r2SCAN+rVV10 predicts that Cu2Hg2O5 (P1, triclinic) has a volume of 12 Å³/atom.